DFT results

Ag at the Mo(110)/β-Si3N4(0001) coincidence interface, one solute atom per 1.05 nm², matched at 15:2 surface cells, rotated by 19.5°, Si3N4 strained by 3.6% and 1.5%
functional: r²SCAN
remark: not checked against measurements; an idealized interface, with no sites tried inside the Si3N4; the fracture surfaces are metastable; the parted face has a broken bond, near which the guest sits; includes a transfer of charge that parted faces wouldn't have
ΔE_seg (free surface) for a solute moving from a bulk Mo substitutional site onto the Si3N4 fracture surface, negative if bound: -2.08 eV

As at the Σ11 (332)[1-10] symmetric tilt grain boundary in bcc Mo, one solute atom per 0.93 nm²
functional: r²SCAN
remark: not checked against measurements
free-surface segregation energy, ΔE_seg^FS, relative to substitutional solute in bulk Mo, for the lowest-energy site on either fracture surface (negative = segregation favored): -2.97 eV